Calculated properties

Formula; System; Theory; Length of the shortest adsorbate-to-surface Nb-Co bond [angstrom]; Length of the shortest adsorbate-to-surface Cl-Co bond [angstrom]; Maximum adsorption-induced Nb–Cl bond length change [angstrom]
NbCl5 on clean Co(0001); coverage 1.19 per nm², intact; r2SCAN+rVV10; 2.47; 2.33; 0.367